Calculated properties

1. gas-phase reaction LaCp2(NMe2) → LaCp2 + NMe2: a collision-limit estimate on PBE0-D3(BJ) (remark: not checked against measurements) common logarithm of an upper bound on the high-pressure-limit rate constant in s⁻¹ at 200 °C -15.4, common logarithm of an upper bound on the high-pressure-limit rate constant in s⁻¹ at 300 °C -9.2, common logarithm of an upper bound on the high-pressure-limit rate constant in s⁻¹ at 400 °C -4.8
2. gas-phase reaction NbF5(PH3) → NbF5 + PH3: a collision-limit estimate on ωB97M(2)//PBE0-D3(BJ) (remark: not checked against measurements) common logarithm of an upper bound on the high-pressure-limit rate constant in s⁻¹ at 200 °C 11.2, common logarithm of an upper bound on the high-pressure-limit rate constant in s⁻¹ at 300 °C 12.2, common logarithm of an upper bound on the high-pressure-limit rate constant in s⁻¹ at 400 °C 12.8